Computed values

[r2SCAN] La₄GaGe₃ (Pmm2, No. 25): volume = 27.3 Å^3/atom
[r2SCAN] ordered Mg₀.₅Zn₀.₅Pt₂Ga (R3̄m, No. 166): average QTAIM atomic volume of Mg = 5.0 Å³, average QTAIM atomic volume of Pt = 20.2 Å³, average QTAIM atomic volume of Zn = 9.8 Å³, average QTAIM atomic volume of Ga = 11.2 Å³